transition-state theory on r²SCAN+rVV10 predicts that the reaction Ga-O + CH3OH → Ga-OCH3 + H-O of one molecule with one Ga-O bond in InGaZnO4 in non-crystalline form (one bond selected for low ETS, r = 1.84 Å, CN(attacked Ga) = 4 O, CN(leaving O) = 3 Ga, θ(Ga–O–Ga) = 114° and 152° relative to the bond) (remark: not checked against measurements; a learned potential made the glass; other bonds change too; the search is unsure in glasses with a metal; the attacked bond doesn't fully break; a higher saddle may lie on the way; no tunnelling or back reaction) has a log10 of the rate per bond in s⁻¹ (in equilibrium with the gas at 1 bar, 400 °C) of -3.5 and a log10 of the rate per bond in s⁻¹ (in equilibrium with the gas at 1 bar, 900 °C) of -0.7. transition-state theory on r²SCAN+rVV10 gives the reaction Si-O + HBr → Si-Br + H-O of one molecule with one Si-O bond in La2Si2O7 in non-crystalline form (one scissile bond of 1.66 Å selected for a low-lying transition state, with 4 O around the target Si and 2 Si around the leaving O, whose other bond is at 123° to it) (remark: not checked against measurements; a learned potential made the glass; other bonds change too; the search is unsure in glasses with a metal; the highest of 2 saddles; rough, as the saddle's unstable mode wasn't resolved; no tunnelling or back reaction) a log10 of the rate per bond in s⁻¹ (in equilibrium with the gas at 1 bar, 400 °C) of -5.5 and a log10 of the rate per bond in s⁻¹ (in equilibrium with the gas at 1 bar, 900 °C) of -1.0. transition-state theory on r²SCAN+rVV10 gives the reaction Zn-O + NH3 → Zn-NH2 + H-O of one molecule with one Zn-O bond in amorphous ZnSnO3 (at one 2.01 Å bond picked for a low transition state, with the attacked Zn bonded to 4 O, and the leaving O to 2 Sn and 1 Zn at angles of 98° and 132° to the bond) (remark: not checked against measurements; a learned potential made the glass; other bonds change too; the search is unsure in glasses with a metal; rough, as the saddle's unstable mode wasn't resolved; the energy may include a settling of the glass; a higher saddle may lie on the way; no tunnelling or back reaction) a log10 of the rate per bond in s⁻¹ (in equilibrium with the gas at 1 bar, 400 °C) of -1.4 and a log10 of the rate per bond in s⁻¹ (in equilibrium with the gas at 1 bar, 900 °C) of 1.0.